First-principles data

α-niobium dioxide in I41/a, tetragonal, B_i defect | r2SCAN (remark: this charge state isn't settled) | net atomic charge of B from Bader analysis, defect charge state +7: 2.42 e | net atomic charge of B from Bader analysis, defect charge state +5: 2.43 e | net atomic charge of B from Bader analysis, defect charge state +3: 2.42 e